Calculated properties

Task: estimate the DFT-r2SCAN result for an In atom (bonded to 5 O at 2.04 to 2.38 Å) in low-density amorphous structure of InGaZnO$_{4}$ at 5.24 grams per cubic centimetre (defect-free, quenched sample 8) (remark: such values missed their lab check, which had only other elements; a learned potential made the glass).
Answer: ¹¹⁵In C_Q -161 MHz and asymmetry parameter η of the electric field gradient tensor 0.41